Task: estimate the LAK + Landauer transport result for Ta at the grain boundary of a Σ13 (431)[-111] symmetric tilt bicrystal of bcc Mo (Mo-site substitution, solute areal density 3.95 nm⁻²) (remark: the same calculation in r2SCAN missed its lab check on pure metals' clean boundaries; may not be converged).
Answer: added area-specific resistance vs. the undoped boundary 0.002 fΩ m², specific resistance (resistance × area) 0.864 fΩ m², mean reflection coefficient for electrons 49.6 % and area-normalized Landauer conductance 0.5736 ×10¹⁵ S/m²

Q: What does PBEsol + Landauer transport give for Co at the (11-24)[1-100] symmetric tilt grain boundary in hcp Ru (substituting for Ru, 3.1 solute atoms per nm²) (remark: the same calculation in r2SCAN missed its lab check on pure metals' clean boundaries; the functionals differ widely on the added resistance; what a magnetic solute adds depends strongly on the functional; the functionals differ on the solute's moment; may not be converged; its magnetic state is unsure)?
A: The added area-specific resistance vs. the undoped boundary is -0.015 fΩ m², the specific resistance (resistance × area) is 0.726 fΩ m², the mean reflection coefficient for electrons is 56.0 % and the area-normalized Landauer conductance is 0.7710 ×10¹⁵ S/m².

Task: estimate the PBEsol + Landauer transport result for Si on the Al site at the Σ3 (111)[1-10] symmetric tilt grain boundary of CsCl-type RuAl (segregant areal density 6.49 nm^-2) (remark: the same calculation in r2SCAN missed its lab check on pure metals' clean boundaries; the solute hardly binds there; the solute's site lies off the boundary plane; may not be converged).
Answer: added area-specific resistance vs. the undoped boundary 0.040 fΩ m², specific resistance (resistance × area) 1.54 fΩ m², mean reflection coefficient for electrons 68.1 % and area-normalized Landauer conductance 0.4421 ×10¹⁵ S/m²

Task: estimate the PBEsol + Landauer transport result for Al-site Mn in the Σ5 (310)/[001] symmetric tilt GB of NiAl with the CsCl structure (segregant areal density 1.29 nm^-2) (remark: the same calculation in r2SCAN missed its lab check on pure metals' clean boundaries; what a magnetic solute adds depends strongly on the functional; may not be converged).
Answer: added area-specific resistance vs. the undoped boundary 0.038 fΩ m², specific resistance (resistance × area) 0.594 fΩ m², mean reflection coefficient for electrons 37.4 % and area-normalized Landauer conductance 0.6298 ×10¹⁵ S/m²

Task: estimate the LAK + Landauer transport result for Ag at the Σ5 (210)[001] symmetric tilt grain boundary of Cu (fcc) (Cu-site substitution, solute areal density 3.5 nm⁻²) (remark: the same calculation in r2SCAN missed its lab check on pure metals' clean boundaries).
Answer: added area-specific resistance vs. the undoped boundary 0.053 fΩ m², specific resistance (resistance × area) 0.200 fΩ m², mean reflection coefficient for electrons 18.7 % and area-normalized Landauer conductance 0.9380 ×10¹⁵ S/m²

Task: estimate the PBEsol + Landauer transport result for O at the Σ5 (210)[001] symmetric tilt grain boundary of Rh (fcc) (interstitial, 3.1 solute atoms/nm²) (remark: the same calculation in r2SCAN missed its lab check on pure metals' clean boundaries; may not be converged).
Answer: added area-specific resistance vs. the undoped boundary 0.097 fΩ m², specific resistance (resistance × area) 0.414 fΩ m², mean reflection coefficient for electrons 49.3 % and area-normalized Landauer conductance 1.189 ×10¹⁵ S/m²

Q: What does r2SCAN + Landauer transport give for interstitial C at the asymmetric 104° grain boundary (2 -3 5)/(-1 0 -1) in MnP-type NiSi (site ranked 104 of 147 from the most stable by a learned potential, 0.79 solute atoms per nm²) (remark: this method missed its lab check on pure metals' clean boundaries; may depend on the cell's size; may not be converged)?
A: The added area-specific resistance vs. the undoped boundary is 0.19 fΩ m², the specific resistance (resistance × area) is 2.13 fΩ m², the mean electron reflection probability for incidence from the (2 -3 5) grain is 54.4 %, the mean electron reflection probability for incidence from the (-1 0 -1) grain is 57.8 % and the area-normalized Landauer conductance is 0.2634 ×10¹⁵ S/m².

Task: estimate the PBEsol + Landauer transport result for P substituting for Cu at the (112)[1-10] symmetric tilt grain boundary in θ-CuAl2 (segregant areal density 1.21 nm^-2) (remark: the same calculation in r2SCAN missed its lab check on pure metals' clean boundaries; may include another fault beside the boundary; a lower structure may exist; may not be converged).
Answer: added area-specific resistance vs. the undoped boundary 0.132 fΩ m², specific resistance (resistance × area) 0.648 fΩ m², mean reflection coefficient for electrons 40.0 % and area-normalized Landauer conductance 0.6168 ×10¹⁵ S/m²

Q: What does PBEsol + Landauer transport give for W at the Σ5 (310)[001] symmetric tilt grain boundary of Ir (fcc) (Ir-site substitution, solute areal density 1.07 nm⁻²) (remark: the same calculation in r2SCAN missed its lab check on pure metals' clean boundaries; may not be converged)?
A: The added area-specific resistance vs. the undoped boundary is 0.044 fΩ m², the specific resistance (resistance × area) is 0.828 fΩ m², the mean reflection coefficient for electrons is 63.0 % and the area-normalized Landauer conductance is 0.7613 ×10¹⁵ S/m².